DFT results

With optB88-vdW//rev-vdW-DF2, we obtain for HCl* dissociation to Cl* and H* on the Cu(111) surface (remark: not checked against measurements) a reaction energy with each species adsorbed separately of -1.08 eV.
Calculations on W (space group Im-3m) (in tension along [100], other stresses relaxed) with r²SCAN yield a lowest normal-mode frequency of a small supercell at tensile strain ε = 12.5% (centre-of-mass translations omitted, negative for an unstable mode) of 2.27 THz.
Calculations on the point defect V_O in ordered Hf0.5Zr0.5O2 (space group Pc) (polar orthorhombic phase, Hf and Zr in alternate (001) planes, charge -2, on the O site with 2 Hf at 2.13 to 2.25 Å and 2 Zr at 2.13 to 2.26 Å, atom: O with 1 Hf at 2.08 Å and 2 Zr at 2.11 to 2.23 Å, 4.2 Å from the defect) with r2SCAN ΔSCF (remark: such values missed their lab check) yield an O 1s XPS chemical shift vs. the equivalent site in the defect-free crystal of -0.68 eV, an O 1s XPS chemical shift vs. the mean of all oxygen sites in the defect-free crystal of -0.90 eV, an O 1s initial-state CLS vs. the equivalent site in defect-free bulk of -0.55 eV and a final-state contribution to the O 1s core-level shift relative to the same site in the perfect crystal of -0.13 eV.
With r2SCAN ΔSCF, we obtain for an O atom (neighbours Ga at 1.81 Å (which has 4 O), Ga at 1.85 Å (4 O), Zn at 1.99 Å (4 O)) in amorphous Ga-Zn-O with Ga:Zn = 5:1 (pristine, quenched model 2) (remark: not checked against measurements; a learned potential made the glass) a ΔBE(O 1s) relative to the O mean in the defect-free film of 0.18 eV.
Calculations on an O atom (bonded to 1 In, 1 Ga and 2 Zn; 3.01 Å from the defect) at interstitial H (charge -1; as a hydroxyl; nearest metals Zn at 2.3 Å, Zn at 2.5 Å, In at 2.5 Å, In at 2.8 Å and Ga at 3.0 Å) in amorphous In-Ga-Zn oxide (In:Ga:Zn = 3:1:1) with LAK on r2SCAN geometries (remark: such values missed their lab check; a learned potential made the glass; metals trap two of the electrons, and in HSE06 such forms are almost never as stable as charge +1; includes a lasting rearrangement of the glass) yield a nuclear quadrupole coupling constant C_Q of ¹⁷O of -2.75 MHz.
Calculations on 6.25 cat.% La + 6.25 cat.% Al co-doped tetragonal Hf0.5Zr0.5O2 (P42/nmc) with compensating O vacancies on 3.12% of O sites (relaxed lattice parameters and positions (zero stress), one Hf14Zr14La2Al2O62 SQS, no configurational averaging) with PBEsol (remark: the same calculation in r2SCAN+rVV10 missed its lab check; the polar phase is strongly distorted; the tetragonal cell is distorted, and is tetragonal only on average) yield a ΔE vs. Pca2_1 of -31.0 meV per formula unit.
With rev-vdW-DF2, we obtain for adsorbed TiF on the Al-terminated γ-TiAl(110) surface a net QTAIM charge on the adsorbate of 0.42 e, an adsorbate-induced work function change, one adsorbate per 1.37 nm² of 0.39 eV and a highest adsorbate normal-mode frequency (harmonic approximation) of 664 cm⁻¹.
With harmonic transition-state theory on RPBE//rev-vdW-DF2, we obtain for the surface reaction SiHCl3(ads) → SiHCl2(ads) + Cl(ads) on Ni/Si-terminated NiSi(111) with 2.6 Si adatoms per nm² (surface cell area 1.16 nm²) (remark: the reactant is unbound in this method, so this means little) a log₁₀ of the forward rate constant k_f (s⁻¹) at 200 °C of -2.5, a log₁₀ of the forward rate constant k_f (s⁻¹) at 300 °C of 0.1 and a log₁₀ of the forward rate constant k_f (s⁻¹) at 400 °C of 1.9.
Calculations on the reaction Ti(NH)I4* → Ti(HI)NI3* on N/Ti-terminated TiN(100) with harmonic transition-state theory on RPBE//rev-vdW-DF2 (remark: a much lower path may exist; only an estimate, as no saddle converged) yield a log₁₀ of the forward rate constant k_f (s⁻¹) at 200 °C of -30.4, a log₁₀ of the forward rate constant k_f (s⁻¹) at 300 °C of -22.7, a log₁₀ of the forward rate constant k_f (s⁻¹) at 400 °C of -17.4 and a log10 of the reverse rate constant in s⁻¹ at 300 °C of -14.0.
Calculations on the reaction MoI2* → MoI* + I* on Mo(110) precovered with 10.7 N per nm² (1.12 nm² cell) with optB88-vdW//rev-vdW-DF2 (remark: the same calculation in rev-vdW-DF2 missed its lab check on clean surfaces' barriers; the layer has a lower arrangement that the search missed; the barrier may be too high, as the path starts above the reactants' lowest state; the layer rearranges into a higher form than its reference, and a lower one may exist) yield a ΔE_a,app (covered − clean), with gas-phase reference states of 1.68 eV.
Calculations on the point defect B_Y in rhombohedral YOF with HSE06 (remark: this charge state isn't settled) yield a r_min(B–O), charge state q = +4 of 1.35 Å, an off-center distance of the B dopant, charge state +4 of 1.32 Å, a r_min(B–O), charge state q = +3 of 1.42 Å, an off-center distance of the B dopant, charge state +3 of 1.08 Å, a r_min(B–O), charge state q = +2 of 1.45 Å and an off-center distance of the B dopant, charge state +2 of 0.98 Å.
With ωB97M-V//ωB97X-D3(BJ), we obtain for the gas-phase dissociation TiCl3(acac)⁺ → TiCl2(acac) + Cl⁺ (acac: acetylacetonato) (remark: not checked against measurements) a dissociation energy at 0 K of 6.81 eV.
With r2SCAN on r2SCAN+rVV10 geometries, we obtain for a C atom (in C10H24MoN3; bonded to 3 H and C; one of 6 alike) of the adsorbed product of the step N-H* + Mo(NtBu)2(NMe2)2 → N-Mo(NtBu)2(NMe2)* + HNMe2 on NH2/NH-terminated β-Si3N4(0001) with 6.0 NH2 nm⁻² and 6.0 NH nm⁻² (at a coverage of 0.67/nm²) (remark: the product may have lower forms) a ground-state partial charge on C from Bader analysis of 0.01 e, a Bader charge on C in the core-hole state, including the charge of the hole of -1.09 e, a screening electrons gained by the adsorbate with the core hole (Bader count, which overstates charge transfer) of 0.14 and a range of initial-state C 1s core-level shifts among like atoms (max − min) of 0.22 eV.
With HSE06, we obtain for V_O defect in the interface region of a-Al2O3 on a-SiO2 (within a-Al2O3, 1.2 Å beyond interface 1, first shell of 3 Al) (remark: one site in one model) a net spin magnetic moment in charge state +1 of 1 μ_B, a shortest Al–Al internuclear distance across the vacancy with defect charge q = +1 of 2.97 Å and a peak single-atom spin from Hirshfeld population analysis, on Al, in the +1 charge state of 0.27 μ_B.
Calculations on gaseous IrCp(CO)(NH3)⁻ (doublet, in loosely held pieces, anion of: ammine(carbonyl)(cyclopentadienyl)iridium) with ωB97X-D3(BJ) yield a net Hirshfeld charge on the Ir atom of -0.13 e and a Hirshfeld spin population ρ_spin(Ir) of 0.70.
Calculations on the cleavage of the germanium–hydrogen bond by aqueous F⁻ in germanium modeled as a GeH(GeH3)2–H cluster (explicit solvation by 2 extra waters, 1 molar etchant, direct channel, not via an adduct) with ωB97M-V/SMD//B3LYP-D4 (remark: this method missed its lab check) yield an electronic energy of the reactant complex relative to the isolated reactants of -19.7 kJ mol⁻¹, an electronic energy of the transition state relative to the separated reactants (Ge-F forms, Ge-H breaks and H transfer) of 119.5 kJ/mol and an E_el(product complex) − E_el(separated reactants) of 10.6 kJ mol⁻¹.
With HSE06 ΔSCF on r2SCAN geometries, we obtain for an O atom (neighbours Ga at 1.91 Å (which has 4 O), Zn at 2.08 Å (5 O), In at 2.16 Å (6 O), In at 2.16 Å (5 O)) in amorphous InGaZnO4 of low density (5.24 g/cm³) (defect-free, quenched sample 6) (remark: not checked against measurements; a learned potential made the glass) a ΔBE(O 1s) relative to the O mean in the defect-free film of 0.08 eV.
With optB88-vdW//rev-vdW-DF2, we obtain for C2H6_ads → 2 CH3_ads on TiSi(210) (Si termination, b < c < a) (remark: the same calculation in rev-vdW-DF2 missed its lab check) an activation energy (E_a) relative to the adsorbed reactant state of 2.51 eV and a saddle-point energy with respect to the gaseous reactant of 2.11 eV.
Calculations on the reaction Y(NH3)2* + 3 F* → Y vacancy + YF3(NH3)2(g) at a top Y atom (originally bonded to 8 F) on (010) YF3 (1.66 nm² surface cell) with r2SCAN+rVV10 (remark: not checked against measurements; a state may be metastable) yield an E_des of the etch product of 4.67 eV.
With harmonic transition-state theory on optB88-vdW//rev-vdW-DF2, we obtain for the reaction RuCp(CO)2* → Ru(CO)2* + (Cp)* on Ru(0001) (remark: the same calculation in rev-vdW-DF2 missed its lab check on barriers; a much lower path may exist; DFT didn't follow the whole path) a log₁₀ of the forward rate constant k_f (s⁻¹) at 200 °C of 2.7, a log₁₀ of the forward rate constant k_f (s⁻¹) at 300 °C of 4.6, a log₁₀ of the forward rate constant k_f (s⁻¹) at 400 °C of 6.0 and a log10 of the reverse rate coefficient in s⁻¹ per surface site at 300 °C, for unit coverages of the reacting species of 3.3.
With one-shot HSE06 on r2SCAN+rVV10 orbitals and geometries, we obtain for a free-standing (010) slab of monoclinic (P21/c) HfO2 with 6 cation layers (p(2×1) cell, clean slab) (remark: not checked against measurements; the k-mesh can miss a band edge) a bulk-referenced electron affinity (average of the two surfaces) of 3.25 eV.
Calculations on a surface O atom (bonded to H and 2 Al, and to Zr of the adsorbate; donating an H bond to O; 0.1 Å above the adsorbate-free surface's top heavy atom; one of 2 alike) beside the adsorbed product of the step O-H* + Zr(NMe2)4 → O-Zr(NMe2)3* + HNMe2 on surface-hydroxylated (0001) α-Al2O3 (areal density of bridging OH = 15.3 nm⁻²) (at a coverage of 0.73/nm²) with r2SCAN+rVV10 (remark: the product may have lower forms) yield a d(O–H) of 0.97 Å, a shortest O–Al bond length of 1.85 Å, an O-Al bond length (max) of 2.06 Å, a bond length between surface O and adsorbate Zr of 2.44 Å and a H-bond distance between its own H and the accepting O atom of 1.93 Å.
With HSE06-D3(BJ)//r2SCAN+rVV10, we obtain for 1,2-ethanedithiol adsorbed on methylated amorphous SiO2 with 2.8 Si-CH3/nm² and 1.4 OH/nm² (model of SiOCH) (1.45 nm² supercell) (remark: not checked against measurements; one patch of a glass that a learned potential made; the slab may have a lower form) a molecular adsorption energy, E(surface + molecule) − E(surface) − E(molecule) of -0.95 eV.
With r2SCAN+rVV10, we obtain for the Hf monomer on monolayer MoS2 (remark: this method missed its lab check on barriers; the search for paths was incomplete; a lower route may have been missed; the adatom is metastable, as it's lower once it enters or rearranges the surface; it may sink or react before it hops; a saddle lies slightly off the traced path; assumes that the spin changes freely along the path) a hopping barrier along the easiest diffusion direction of 0.786 eV.